First-principles data

At the PBEsol level, the band of the antisymmetric Si-C stretch of CH3 bonded to Si (mixed with the motion of the slab's own bonds; rock of CH3 bonded to Si; 2 modes per cell) at the reacting site before the step O-SiMe3* + HfCl4 → O-HfCl3* + SiMe3Cl (earlier: SiMe3(NMe2) binds at O-H and loses NMe2 as HNMe2) on hydroxylated α-cristobalite SiO<sub>2</sub>(101) (single silanols, 4.9 OH/nm²) (in-plane cell area of 1.6 nm²) (remark: such values missed their lab check in r2SCAN+rVV10; less sure, as it couples to atoms that were held) shows an intensity-weighted average harmonic wavenumber of 671 cm⁻¹.
At the PBEsol level, the band of the C-C stretch of CH3 bonded to C (mixed with the N-C stretch of CH2 bonded to C and N; the 3rd highest in wavenumber of 3 such; 2 modes per cell) at the reacting site after the step Si-H* + Hf(NEtMe)4 → Si-Hf(NEtMe)3* + HNEtMe on Si(100)-(2×1)-H phase with all dimers doubly occupied as H–Si–Si–H (in-plane cell area of 1.2 nm²) (remark: the product may have lower forms) shows an intensity-weighted average harmonic wavenumber of 883 cm⁻¹.